First-principles data

[LAK on r²SCAN geometries] a-InGaZnO4 cooled at a rate of 270 × 10¹² K/s, O atom (bonded to 2 In and 2 Zn; 3.50 Å from the defect) at an O vacancy holding one H (charge +1; as H on metal; the missing O was bonded to 1 In and 3 Zn; nearest metals Zn at 1.9 Å, Zn at 2.3 Å, In at 2.6 Å, Zn at 2.9 Å and Ga at 3.2 Å) (remark: such values missed their lab check; a learned potential made the glass; includes a lasting rearrangement of the glass): C_Q(¹⁷O) = 4.51 MHz